{"formula": "reaction Ga₂(NiPr₂)₂H₄(cr) = Ga₂(NiPr₂)₂H₄(g)", "case": "molecular crystal, SG C2/c, 2 f.u./primitive cell, hypothetical packing modeled on the Al analog", "xc": "r2SCAN-D4//rev-vdW-DF2", "remark": "the same calculation in rev-vdW-DF2 missed its lab check on differences between like compounds", "vibrationless sublimation energy Δ_subE at 0 K [kJ/mol]": 107.3, "molar sublimation enthalpy Δ_subH_m(298 K) [kJ/mol]": 104.1, "van der Waals (D4) contribution to the static-lattice sublimation energy [kJ/mol]": 71.4}
{"formula": "solid Zr(C7H13N2)2(NMe2)2 (C7H13N2 has SMILES CN=C(C)C=C(C)[N-]C)", "case": "P21/c phase, molecular solid, 4 formula units in each primitive cell", "xc": "r2SCAN+rVV10//rev-vdW-DF2", "remark": "the same calculation in rev-vdW-DF2 missed its lab check on differences between like compounds", "vibrationless sublimation energy Δ_subE at 0 K [kJ/mol]": 143.9, "sublimation enthalpy at 298 K, estimated as the static lattice energy magnitude minus 2RT [kJ/mol]": 139.0}
{"formula": "solid Zr(mmp)2(OtBu)2", "case": "molecular crystal, space group P212121, 4 formula units per primitive cell, an ordered model of a disordered crystal", "xc": "r2SCAN-D4//rev-vdW-DF2", "remark": "the same calculation in rev-vdW-DF2 missed its lab check on differences between like compounds", "vibrationless sublimation energy Δ_subE at 0 K [kJ/mol]": 115.5, "sublimation enthalpy at 298 K, estimated as the static lattice energy magnitude minus 2RT [kJ/mol]": 110.6, "van der Waals (D4) contribution to the static-lattice sublimation energy [kJ/mol]": 79.1}
{"formula": "solid Al2(C12H22N2Si2)(Me)4 (C12H22N2Si2 has SMILES C[Si](C)(C)[N-]c1ccccc1[N-][Si](C)(C)C)", "case": "P2/c phase, molecular solid, 2 formula units in each primitive cell", "xc": "r2SCAN-D4//rev-vdW-DF2", "remark": "the same calculation in rev-vdW-DF2 missed its lab check on differences between like compounds", "vibrationless sublimation energy Δ_subE at 0 K [kJ/mol]": 108.9, "sublimation enthalpy at 298 K, estimated as the static lattice energy magnitude minus 2RT [kJ/mol]": 103.9, "van der Waals (D4) contribution to the static-lattice sublimation energy [kJ/mol]": 77.8}
{"formula": "sublimation Hf2(C6H18N4Si)2(NMe2)4(s) → Hf2(C6H18N4Si)2(NMe2)4(g) (C6H18N4Si has SMILES CN(C)[Si]([N-2])(N(C)C)N(C)C)", "case": "P21/c phase, molecular solid, 2 formula units in each primitive cell", "xc": "r2SCAN+rVV10//rev-vdW-DF2", "remark": "the same calculation in rev-vdW-DF2 missed its lab check on differences between like compounds", "vibrationless sublimation energy Δ_subE at 0 K [kJ/mol]": 201.9, "molar sublimation enthalpy Δ_subH_m(298 K) [kJ/mol]": 198.4}
{"formula": "solid Rh(nbd)(C5H5)", "case": "molecular crystal, space group C2/c, 8 formula units per primitive cell, hypothetical packing copied from the Co analogue, an ordered model of a disordered crystal", "xc": "r2SCAN-D4//rev-vdW-DF2", "remark": "the same calculation in rev-vdW-DF2 missed its lab check on differences between like compounds", "vibrationless sublimation energy Δ_subE at 0 K [kJ/mol]": 88.0, "sublimation enthalpy at 298 K, estimated as the static lattice energy magnitude minus 2RT [kJ/mol]": 83.0, "van der Waals (D4) contribution to the static-lattice sublimation energy [kJ/mol]": 58.8}
{"formula": "solid Ga(C₆H₁₅N)Br₃ (SMILES of C₆H₁₅N: CCN(CC)CC)", "case": "molecular crystal, space group Pna21, 4 formula units per primitive cell, hypothetical packing copied from the Al analogue, an ordered model of a disordered crystal", "xc": "r2SCAN+rVV10//rev-vdW-DF2", "remark": "the same calculation in rev-vdW-DF2 missed its lab check on differences between like compounds", "vibrationless sublimation energy Δ_subE at 0 K [kJ/mol]": 117.4, "sublimation enthalpy at 298 K, estimated as the static lattice energy magnitude minus 2RT [kJ/mol]": 112.4}
{"formula": "solid Sr(C5Me5)2(thf)2", "case": "molecular crystal, space group C2/c, 4 formula units per primitive cell", "xc": "rev-vdW-DF2", "remark": "this method missed its lab check on differences between like compounds; this functional's sublimation energies depend on the pseudopotentials", "vibrationless sublimation energy Δ_subE at 0 K [kJ/mol]": 180.1, "sublimation enthalpy at 298 K, estimated as the static lattice energy magnitude minus 2RT [kJ/mol]": 175.2, "negative of the intermolecular contribution to the lattice energy (−U_inter) [kJ/mol]": 194.4, "molecular relaxation energy (gas-phase minimum minus isolated molecule at its crystal geometry) [kJ/mol]": -14.3}
{"formula": "sublimation Cu2(C11H23N2O)2(s) → Cu2(C11H23N2O)2(g) (C11H23N2O has SMILES CC(C)N=C([N-]C(C)C)OC(C)(C)C)", "case": "crystal type: molecular, space group: Pbca, formula units per cell: 4", "xc": "r2SCAN+rVV10//rev-vdW-DF2", "remark": "the same calculation in rev-vdW-DF2 missed its lab check on differences between like compounds", "vibrationless sublimation energy Δ_subE at 0 K [kJ/mol]": 173.6, "molar sublimation enthalpy Δ_subH_m(298 K) [kJ/mol]": 169.5}
{"formula": "solid Sn(iPr-amd)2", "case": "crystal type: molecular, space group: Pbca, formula units per cell: 8", "xc": "PBE0-D4//rev-vdW-DF2", "remark": "the same calculation in rev-vdW-DF2 missed its lab check on differences between like compounds", "vibrationless sublimation energy Δ_subE at 0 K [kJ/mol]": 107.6, "molar sublimation enthalpy Δ_subH_m(298 K) [kJ/mol]": 103.6, "van der Waals (D4) contribution to the static-lattice sublimation energy [kJ/mol]": 125.5}
{"formula": "the sublimation Ga2(tBu)4(C2H6NO)2(s) → Ga2(tBu)4(C2H6NO)2(g) (C2H6NO has SMILES CN(C)[O-])", "case": "molecular crystal, space group P-1, 2 formula units per primitive cell", "xc": "r2SCAN-D4//rev-vdW-DF2", "remark": "the same calculation in rev-vdW-DF2 missed its lab check on differences between like compounds", "vibrationless sublimation energy Δ_subE at 0 K [kJ/mol]": 133.5, "sublimation enthalpy at 298 K, estimated as the static lattice energy magnitude minus 2RT [kJ/mol]": 128.5, "van der Waals (D4) contribution to the static-lattice sublimation energy [kJ/mol]": 89.3}
{"formula": "sublimation 1/2 Al2(tBu)4(CH5N2)2(s) → AlC9H23N2(g) (CH5N2 has SMILES C[N-]N)", "case": "P21/c molecular crystal, primitive cell of 2 formula units, disorder represented by an ordered model", "xc": "r2SCAN-D4//rev-vdW-DF2", "remark": "the same calculation in rev-vdW-DF2 missed its lab check on differences between like compounds", "vibrationless sublimation energy Δ_subE at 0 K [kJ/mol]": 160.8, "sublimation enthalpy at 298 K, estimated as the static lattice energy magnitude minus 2RT [kJ/mol]": 155.8}